MgRh4Si6 in I-42m was studied in r²SCAN, where its colour CIELAB (L*) equals 69, its colour CIELAB (a*) equals -1, its colour CIELAB (b*) equals 0.00 and its colour CIELAB (C*) equals 1.

Within r²SCAN, Ti2Nb4In3C3 in C2/c is found to have a calculated band gap of 0.00 eV.

the zirconium rhodium silicide ZrRhSi in #11 was studied in r²SCAN, where its colour CIELAB (L*) equals 77, its colour CIELAB (a*) equals -1, its colour CIELAB (b*) equals 2 and its colour CIELAB (C*) equals 2.

intermetallic AgIn₃Bi in #11 was studied in r²SCAN+rVV10, where its interband ε2 (3 eV) equals 9.0 and its interband ε2 (5 eV) equals 2.4.

intermetallic HfZrFe₄ in #216 was studied in r²SCAN, where its absorption of a small sphere in water (400 to 700 nm) equals 13 μm²/μm³ and its absorption of a small sphere in water (700 to 1350 nm) equals 3.5 μm²/μm³.

intermetallic V₂Co₃Pt in #65 was studied in r²SCAN, where its formation energy equals -0.15 eV/atom.

monoclinic Ag2Mo2O7 in P21/c was studied in r²SCAN shifted to the HSE06 gap, where its onset of direct absorption at 1 per μm equals 3.23 eV, its calculated onset above band gap equals 0.05 eV, its onset of direct absorption at 10 per μm equals 3.41 eV, its direct absorption at 589 nm equals 0.00 per μm and its efficiency of an ideal solar cell 0.5 μm thick by direct absorption equals 2.6 %.

Within r²SCAN, intermetallic La₃Pd₂Sn₄ in #12 is found to have a states at Fermi level with spin-orbit coupling of 0.49 per eV per atom.

Within HSE06, Ba₄(HF₂)(PF₆)₃F₄ in #2 is found to have a calculated least direct gap of 8.54 eV and a calculated band gap with spin-orbit coupling of 8.53 eV.

Within r²SCAN, the copper ruthenium oxide CuRuO₄ in #30 is found to have an elastic constant (C11) of 330 GPa, an elastic constant (C12) of 136 GPa, an elastic constant (C13) of 134 GPa, an elastic constant (C22) of 252 GPa, an elastic constant (C23) of 150 GPa and an elastic constant (C33) of 311 GPa.

Within r²SCAN, hydroxylborite (Mg₃(BO₃)(OH)₃) is found to have an electron effective mass of 0.83 m_e.

Mn₂O₃Br in #62 was studied in r²SCAN+U, where its electron mass (along c) equals 1.6 m_e, its electron mass (along a) equals 1.6 m_e and its electron mass (along b) equals 4.6 m_e.

Within r²SCAN+rVV10, the rubidium sodium tin arsenide RbNaSn₂As₂ in #156 is found to have an energy above hull of 3 meV/atom, a cohesive energy of 2.95 eV/atom, a density of 4.60 g/cm³ and a formation energy with spin-orbit coupling of -0.447 eV/atom.

Within r²SCAN, the scandium tantalum tungsten carbide Sc₃Ta₂WC₆ in #12 is found to have a mean Bader basin volume (Sc) of 8.9 Å³, a mean Bader basin volume (Ta) of 10.7 Å³, a mean Bader basin volume (W) of 11.5 Å³ and a mean Bader basin volume (C) of 13.0 Å³.

BaLa4Sb5 in Immm was studied in r²SCAN+rVV10, where its volume equals 36.3 Å³/atom.

the copper indium hafnium sulfide CuInHfS₃ in #11 was studied in r²SCAN, where its energy above hull equals 53 meV/atom, its cohesive energy equals 4.67 eV/atom, its density equals 5.70 g/cm³ and its formation energy with spin-orbit coupling equals -1.080 eV/atom.

Within r²SCAN, Ba2ScO3Cl in P4/nmm is found to have a distance to the next valence band of 0.00 eV.

Fe2Ni5Ir in Pbam was studied in r²SCAN, where its states at Fermi level with spin-orbit coupling equals 0.46 per eV per atom and its cohesive energy with spin-orbit coupling equals 4.93 eV/atom.

Within r²SCAN, La₄ON₃ in #221 is found to have an interband ε2 (3 eV) of 3.0 and an interband ε2 (5 eV) of 4.8.

MgNi4Si2 in I4/mcm was studied in r²SCAN, where its resistivity times mean free path along worst axis equals 15.1 ×10⁻¹⁶ Ω m².

Within r²SCAN, La2Ir3CuGe4 in P-4m2 is found to have a permittivity at 633 nm (ε1) of -4.1 and a permittivity at 633 nm (ε2) of 12.

Within r²SCAN, intermetallic VWIr₂ in #65 is found to have a states at Fermi level with spin-orbit coupling of 0.75 per eV per atom and a cohesive energy with spin-orbit coupling of 6.66 eV/atom.

Within r²SCAN+U, the silver copper fluoride Ag₂CuF₄ in #139 is found to have a field gradient Vzz (Ag) of -5.04 ×10²¹ V/m², a field gradient's asymmetry (Ag) of 0.00, a field gradient Vzz (Cu) of 28.0 ×10²¹ V/m², a field gradient's asymmetry (Cu) of 0.00, a quadrupole coupling size (Cu) of 149 MHz and a highest NQR line (Cu) of 74.5 MHz.

SrPd2Pt in R-3m was studied in r²SCAN, where its electrons per atom (filled shells, Pd 4d) equals 9.4, its band centre from the Fermi level (filled shells, Pd 4d) equals -2.68 eV, its electrons per atom (filled shells, Pt 5d) equals 9.2 and its band centre from the Fermi level (filled shells, Pt 5d) equals -2.59 eV.

La₆SbAs₂Te₃ in #12 was studied in r²SCAN+rVV10, where its field gradient Vzz (Sb) equals 2.03 ×10²¹ V/m², its field gradient's asymmetry (Sb) equals 0.25, its quadrupole coupling size (Sb) equals 26.7 MHz, its highest NQR line (Sb) equals 7.92 MHz, its field gradient Vzz (As) equals 0.96 ×10²¹ V/m² and its field gradient's asymmetry (As) equals 0.66.

Within r²SCAN, intermetallic Co₂Ni₂Pt₃ in #12 is found to have a states at the Fermi level per eV per atom of its element (Co 3d) of 0.87, a states at the Fermi level per eV per atom of its element (Ni 3d) of 0.88 and a states at the Fermi level per eV per atom of its element (Pt 5d) of 0.60.

KMnCl₃ (potassium manganese chloride) in #62 was studied in r²SCAN+U, where its elastic constant (C44) equals 16.6 GPa, its elastic constant (C55) equals 15.6 GPa and its elastic constant (C66) equals 18.9 GPa.

Within HSE06, PaHBr₂ in #160 is found to have a calculated least direct gap of 0.20 eV.

SbH₃SO₄F₆ in #2 was studied in r²SCAN+rVV10, where its shear modulus equals 9.0 GPa, its Young's modulus equals 22.6 GPa, its Poisson ratio equals 0.25, its density equals 3.22 g/cm³, its hydrostatic bulk modulus equals 15.1 GPa and its universal anisotropy index equals 2.3.

Within r²SCAN+rVV10, the radium praseodymium copper sulfide RaPrCuS₃ in #63 (remark: 4f levels left out) is found to have a calculated least direct gap of 1.58 eV, a calculated band gap with spin-orbit coupling of 1.37 eV and a calculated least direct gap with spin-orbit coupling of 1.56 eV.

the strontium copper plutonium sulfide SrCuPuS₃ in #63 was studied in r²SCAN, where its hole mass (along c) equals 0.50 m_e, its hole mass (along a) equals 1.4 m_e and its hole mass (along b) equals 7.8 m_e.

intermetallic La₂YAu in #44 was studied in r²SCAN, where its states at the Fermi level equals 1.12 per eV per atom.